Computed values

At the r2SCAN level, TiGeO4 (I-4m2, tetragonal) (at T = 300 K) shows a lattice thermal conductivity along the a axis of 24 W/(m K), a lattice thermal conductivity along [010] of 24 W/(m K) and a c-axis lattice thermal conductivity of 17 W/(m K).
At the r2SCAN level, Ag2O3 (Fdd2, orthorhombic) shows a maximum Pockels coefficient r_max of 4.27 pm/V, a largest EO figure of merit n³r of 113 pm/V and a maximum n³r/ε with ε along the applied field of 11.4 pm/V.